First-principles data

Ag4TeS (C2/c, no. 15) / r2SCAN / number of electrons in occupied 4d states per Ag atom 9.9 / mean energy of the filled silver 4d states measured from the Fermi level -4.45 eV / number of electrons in occupied 5s states per Te atom 1.9 / mean energy of the filled tellurium 5s states measured from the Fermi level -11.88 eV / number of electrons in occupied 5p states per Te atom 4.8 / mean energy of the filled tellurium 5p states measured from the Fermi level -3.28 eV
La2NiPt3Sb4 (P-4m2, no. 115) / r2SCAN / number of electrons in occupied 5d states per Pt atom 9.1 / mean energy of the filled platinum 5d states measured from the Fermi level -3.96 eV / number of electrons in occupied 5s states per Sb atom 1.6 / mean energy of the filled antimony 5s states measured from the Fermi level -10.14 eV / number of electrons in occupied 5p states per Sb atom 3.4 / mean energy of the filled antimony 5p states measured from the Fermi level -4.09 eV
HfTiIn2 (P4/mmm, no. 123) / r2SCAN / number of electrons in occupied 5p states per In atom 2.4 / mean energy of the filled indium 5p states measured from the Fermi level -3.25 eV
Ti3RuPd2 (P4/mmm, no. 123) / r2SCAN / number of electrons in occupied 3d states per Ti atom 2.8 / mean energy of the filled titanium 3d states measured from the Fermi level -2.36 eV / number of electrons in occupied 4d states per Ru atom 7.4 / mean energy of the filled ruthenium 4d states measured from the Fermi level -3.29 eV / number of electrons in occupied 4d states per Pd atom 9.2 / mean energy of the filled palladium 4d states measured from the Fermi level -3.95 eV
EuCuSeF (P4/nmm, no. 129) / r2SCAN / number of electrons in occupied 4p states per Se atom 4.8 / occupied Se 4p band center relative to the valence band maximum -4.92 eV / number of electrons in occupied 2p states per F atom 5.5 / occupied F 2p band center relative to the valence band maximum -7.50 eV
BaPb2Ti2O7 (R32, no. 155) / r2SCAN / number of electrons in occupied 5p states per Ba atom 5.9 / occupied Ba 5p band center relative to the valence band maximum -10.46 eV / number of electrons in occupied 6s states per Pb atom 1.7 / occupied Pb 6s band center relative to the valence band maximum -5.38 eV / number of electrons in occupied 6p states per Pb atom 1.1 / occupied Pb 6p band center relative to the valence band maximum -2.37 eV
CuIn2Se2S2 (C2, no. 5) / r2SCAN+rVV10 / number of electrons in occupied 3d states per Cu atom 9.6 / mean energy of the filled copper 3d states measured from the Fermi level -2.12 eV / number of electrons in occupied 5s states per In atom 1.0 / mean energy of the filled indium 5s states measured from the Fermi level -6.19 eV / number of electrons in occupied 5p states per In atom 1.6 / number of electrons in occupied 4p states per Se atom 4.5
La3Ni7Ru2 (R-3m, no. 166) / r2SCAN / number of electrons in occupied 4d states per Ru atom 7.3 / mean energy of the filled ruthenium 4d states measured from the Fermi level -2.67 eV
Na3Li2RuO6 (C2/m, no. 12) / r2SCAN / number of electrons in occupied 4d states per Ru atom 5.3 / mean energy of the filled ruthenium 4d states measured from the Fermi level -5.56 eV / number of electrons in occupied 2p states per O atom 5.0 / mean energy of the filled oxygen 2p states measured from the Fermi level -2.53 eV
Rh2MoIn (P4/mmm, no. 123) / r2SCAN / number of electrons in occupied 4d states per Rh atom 8.3 / mean energy of the filled rhodium 4d states measured from the Fermi level -2.92 eV / number of electrons in occupied 4d states per Mo atom 5.0 / mean energy of the filled molybdenum 4d states measured from the Fermi level -2.85 eV / number of electrons in occupied 5s states per In atom 1.0 / mean energy of the filled indium 5s states measured from the Fermi level -6.93 eV
Ni12SnGe3 (P4/mmm, no. 123) / r2SCAN / number of electrons in occupied 4s states per Ge atom 1.5 / mean energy of the filled germanium 4s states measured from the Fermi level -9.79 eV / number of electrons in occupied 4p states per Ge atom 3.0 / mean energy of the filled germanium 4p states measured from the Fermi level -4.94 eV
CaAcReO6 (P312, no. 149) / r2SCAN / number of electrons in occupied 6d states per Ac atom 0.9 / occupied Ac 6d band center relative to the valence band maximum -2.58 eV / number of electrons in occupied 5f states per Ac atom 0.4 / occupied Ac 5f band center relative to the valence band maximum -1.89 eV / number of electrons in occupied 5d states per Re atom 3.8 / occupied Re 5d band center relative to the valence band maximum -4.65 eV
Co21In2B6 (Fm-3m, no. 225) / r2SCAN / number of electrons in occupied 2p states per B atom 2.9 / mean energy of the filled boron 2p states measured from the Fermi level -4.63 eV
Y3Pd (Pnma, no. 62) / r2SCAN / number of electrons in occupied 4d states per Y atom 2.0 / mean energy of the filled yttrium 4d states measured from the Fermi level -1.32 eV / number of electrons in occupied 4d states per Pd atom 9.2 / mean energy of the filled palladium 4d states measured from the Fermi level -3.69 eV
Ba2NiAsN (P4/mmm) / r2SCAN / number of electrons in occupied 4p states per As atom 4.4 / mean energy of the filled arsenic 4p states measured from the Fermi level -1.50 eV / number of electrons in occupied 2p states per N atom 4.4 / mean energy of the filled nitrogen 2p states measured from the Fermi level -3.76 eV
CuAlOSe (P4/nmm, no. 129) / r2SCAN / number of electrons in occupied 3d states per Cu atom 9.8 / mean energy of the filled copper 3d states measured from the Fermi level -2.79 eV / number of electrons in occupied 3p states per Al atom 0.8 / mean energy of the filled aluminum 3p states measured from the Fermi level -6.00 eV / number of electrons in occupied 2p states per O atom 5.1 / mean energy of the filled oxygen 2p states measured from the Fermi level -6.97 eV
PdPt4Sb2 (P4/mmm, no. 123) / r2SCAN / number of electrons in occupied 5p states per Sb atom 3.2 / mean energy of the filled antimony 5p states measured from the Fermi level -5.14 eV
SrIrSi (P2_13, no. 198) / r2SCAN / number of electrons in occupied 5d states per Ir atom 8.4 / mean energy of the filled iridium 5d states measured from the Fermi level -2.57 eV / number of electrons in occupied 3p states per Si atom 3.1 / mean energy of the filled silicon 3p states measured from the Fermi level -3.16 eV
CaMgIn (P-62m, no. 189) / r2SCAN / number of electrons in occupied 5s states per In atom 1.6 / mean energy of the filled indium 5s states measured from the Fermi level -5.36 eV / number of electrons in occupied 5p states per In atom 3.6 / mean energy of the filled indium 5p states measured from the Fermi level -1.49 eV
InAl2Sb3 (Cc, no. 9) / r2SCAN+rVV10 / number of electrons in occupied 5p states per Sb atom 3.6 / occupied Sb 5p band center relative to the valence band maximum -2.56 eV
CaPt2In5 (Immm, no. 71) / r2SCAN / number of electrons in occupied 5d states per Pt atom 9.1 / mean energy of the filled platinum 5d states measured from the Fermi level -3.45 eV / number of electrons in occupied 5s states per In atom 1.1 / mean energy of the filled indium 5s states measured from the Fermi level -5.88 eV / number of electrons in occupied 5p states per In atom 2.1 / mean energy of the filled indium 5p states measured from the Fermi level -3.56 eV
Mn5Ti(PO4)6 (P1) / r2SCAN+U / number of electrons in occupied 3d states per Mn atom 4.9 / occupied Mn 3d band center relative to the valence band maximum -3.38 eV / number of electrons in occupied 3d states per Ti atom 1.9 / occupied Ti 3d band center relative to the valence band maximum -4.93 eV / number of electrons in occupied 3p states per P atom 1.0 / occupied P 3p band center relative to the valence band maximum -5.98 eV
NiRh2B (Pnma, no. 62) / r2SCAN / number of electrons in occupied 3d states per Ni atom 8.7 / mean energy of the filled nickel 3d states measured from the Fermi level -2.25 eV / number of electrons in occupied 4d states per Rh atom 8.2 / mean energy of the filled rhodium 4d states measured from the Fermi level -3.13 eV / number of electrons in occupied 2p states per B atom 2.4 / mean energy of the filled boron 2p states measured from the Fermi level -4.79 eV
La8GaSb5 (I-4) / r2SCAN+rVV10 / number of electrons in occupied 5d states per La atom 2.1 / mean energy of the filled lanthanum 5d states measured from the Fermi level -1.99 eV / number of electrons in occupied 4f states per La atom 0.1 / mean energy of the filled lanthanum 4f states measured from the Fermi level -1.63 eV / number of electrons in occupied 4s states per Ga atom 1.2 / mean energy of the filled gallium 4s states measured from the Fermi level -5.68 eV